Computed values

We ran LAK ΔSCF on r2SCAN geometries on a Zn atom (neighbours O at 1.89, 1.94, 1.95 and 1.99 Å; nearest metal Zn at 2.90 Å; 2.52 Å from the defect) at interstitial H (charge +1; as a hydroxyl; nearest metals In at 2.4 Å, Zn at 2.5 Å, Zn at 2.6 Å, In at 2.6 Å and Ga at 2.7 Å) in InGaZnO4 in the amorphous state (remark: not checked against measurements; a learned potential made the glass; without the cell's charged background, about 0.2 eV higher per unit of positive charge) and found that its Zn 2p core-level binding energy shift relative to the Zn average in the defect-free film is 0.28 eV.
When a Ni-on-Li substitution in trigonal LiNbO3 is calculated with DFT-r2SCAN, the number of unpaired electrons (q = +3) is 0.0, the number of unpaired electrons (q = +1) is 2, the number of unpaired electrons (q = -1) is 0.0 and the m_loc(Ni), q = +1, PAW-sphere projection is 1.63 μB.
When decomposition of surface-bound CH3NC(CH3)N to CH3CNCH3* and N* on Ru/Si-terminated CsCl-type RuSi (110) is calculated with RPBE//rev-vdW-DF2, the intrinsic activation energy of the surface step, from the adsorbed reactant is 0.55 eV.
When the aqueous half-reaction [MoF3(OH)(H2O)2] + H⁺ + e⁻ ⇌ [MoF3(H2O)3] is calculated with ωB97M-V/SMD//B3LYP-D4 with 12 explicit outer waters (remark: the method's mean absolute error on like measurements is 0.19 V), the standard reduction potential on the SHE scale is 0.37 V.
When an O atom (bonded to 3 In and 1 Ga; 3.01 Å from the defect) at an O vacancy holding one H (charge +1; as H on metal; the missing O was bonded to 3 In; nearest metals In at 2.0 Å, In at 2.1 Å, In at 2.2 Å, In at 3.2 Å and Ga at 3.6 Å) in In-Ga-Zn oxide (amorphous, 3:1:1 metal atomic ratio) is calculated with DFT-r2SCAN (remark: such values missed their lab check; a learned potential made the glass), the C_Q (e²qQ/h) of ¹⁷O is -2.86 MHz and the asymmetry parameter η of the electric field gradient tensor is 0.17.
We ran ωB97M-V//ωB97X-D3(BJ) on the gas-phase reaction Hf(MeCp)2(CH3)2 + HOSiH2OSiH2OH → Hf(OSiH2OSiH2OH)(MeCp)(CH3)2 + MeCpH (path: direct proton transfer from the second OH; second reactant: a molecular model of a pair of neighbouring silanols; surface modeled: silica; MeCpH: 1-methylcyclopentadiene) and found that its transmission coefficient κ (Eckart tunneling, highest TS, 100 °C) is 2.2, its transmission coefficient κ (Eckart tunneling, highest TS, 200 °C) is 1.6, its transmission coefficient κ (Eckart tunneling, highest TS, 300 °C) is 1.4 and its transmission coefficient κ (Eckart tunneling, highest TS, 400 °C) is 1.3.
We ran PBEsol on r2SCAN+rVV10 geometries on a free-standing (001) film of 2 cation layers cut from polar orthorhombic (Pca21) ZrO2 (polar axis c, with 2 H2O taken up on each face per 27 Å² cell, faces named by its polarization as cut) (remark: the same calculation in r2SCAN+rVV10 missed its lab check; the film left that phase as it relaxed, and what it became depends on the search; rough, as the bare film leaves this phase) and found that its total-energy change on adsorption per H2O added to the pristine slab (negative if stabilizing) is -1.262 eV.
When the etch step *Al + *OH + HF(g) + NH3(g) → *Al-F + H2O(g) + NH3(g) (HF turning OH into H2O, with NH3 as the proton's relay) on AlN(0001), with OH on three in four of the top Al atoms and H2O on the rest (1.00 nm² cell) is calculated with r2SCAN+rVV10 (remark: not checked against measurements; the polar slab has an unscreened field; the surface is metastable, as it has a lower form), the energy of reaction for the most favourable site examined, with reactants and products at infinite separation is -0.52 eV.
We ran DFT-r2SCAN on bismuth-doped Hf0.5Zr0.5O2 in the polar Pca2_1 phase, Bi on 18.8% of cation sites with compensating V_O on 4.69% of O sites (0 GPa, Hf13Zr13Bi6O61 quasirandom supercell, single configuration) (remark: not checked against measurements) and found that its mean electronic dielectric constant is 5.13.
We ran r2SCAN+rVV10 on a surface Hf atom (bonded to 6 O, and to Cl of the adsorbate; 1.2 Å below the adsorbate-free surface's top heavy atom; one of 2 alike) beside reacted BCl3 (split into BCl2 (on Hf and O) and Cl (on Hf)) on pristine (001) facet of m-HfO2 (adsorbed at an areal density of 0.95/nm²) (remark: the surface is metastable, as it has a lower form; other products may be lower) and found that its shortest Hf-O bond distance is 1.95 Å, its distance from Hf to its farthest bonded O neighbor is 2.24 Å and its substrate–adsorbate bond distance d(Hf–Cl) is 3.08 Å.
We ran RPBE//r2SCAN+rVV10 on the reaction H* + H* → H2(g) (recombinative desorption) with one atom from each of two neighbouring top atoms that aren't dimerised (GeH-H and GeH-H) on (2×1) phase of H-covered Si(001) (periodic surface cell, 2.36 nm²) (remark: not checked against measurements) and found that its reaction energy including product desorption is -0.37 eV, its ΔE(ads. products), pre-desorption reaction energy is -0.38 eV and its energy of desorption of the gaseous product is 0.00 eV.
We ran detailed balance with unit sticking on optB88-vdW//rev-vdW-DF2 on CH2CNH* on Cu(111) (remark: the same calculation in rev-vdW-DF2 missed its lab check on binding energies) and found that its log10 of the thermal desorption rate constant k_des in s⁻¹ at 200 °C is 10.8, its log10 of the thermal desorption rate constant k_des in s⁻¹ at 300 °C is 12.0 and its log10 of the thermal desorption rate constant k_des in s⁻¹ at 400 °C is 12.8.
We ran r2SCAN+rVV10 on the reaction MoOF4 → MoOF3* + F* at a full inhibitor layer of acetylacetone (enol) (bound by Hacac → C5H7O2* + ½ H2; 3.3 per nm²) on clean (110) surface of molybdenum (simulation cell cross-section 1.54 nm²) (remark: other bonds change too) and found that its TS Mo···F distance, shorter reacting contact is 2.13 Å, its larger reactive Mo-F separation at the transition state is 3.00 Å and its distance between the two reacting molybdenum atoms at the transition state is 3.48 Å.
We ran PBEsol at r2SCAN's lattice on a P-on-Si substitution in hafnon (HfO4Si) (charge -1, Cs symmetry, atom: the defect's P, with 3 O and 1 Si as neighbours) and found that its Einstein frequency along the stiffest axis (all other atoms fixed) is 707 cm^-1.
When splitting of BH2OC(CH3)(CHC(CH3)(O))* on Ru(0001) into co-product adsorbates acetylacetonate (acac*) and BH2* (acac: acetylacetonate) is calculated with RPBE//rev-vdW-DF2, the intrinsic activation energy of the surface step, from the adsorbed reactant is 1.01 eV and the transition-state level on the energy profile, with the gas-phase reactant as zero is 0.46 eV.
When the gas-phase dissociative electron attachment e⁻ + AlMeCl → AlMe + Cl⁻ is calculated with B2GP-PLYP-D3(BJ)//ωB97X-D3(BJ) (remark: not checked against measurements), the thermochemical reaction threshold ΔE(0 K) is 0.11 eV.